Formula	Space group	Theory	Remark	Enthalpy of mixing ΔH_mix from the R-3m end members NiAl3 and NiIn3 [meV per atom]
Ni2Al3In3 intermetallic	P2/m, no. 10	WC	doubtful: it includes the strain energy of another functional's geometry	97.12